First-principles data

the second transition state in the aqueous cleavage of the Si-O bond of Si-OH at a corner of the cube Si8O12, whose other corners bear H (a cluster model of SiO2) by water (helped by H3PO4), 3 further explicit waters, etchant at 1 mol/L, associative path; at this point: Si-O breaks by B3LYP-D4/C-PCM → d(Si–O) for the bond to the leaving group 2.289 angstrom, absolute value of the imaginary frequency 121 cm^-1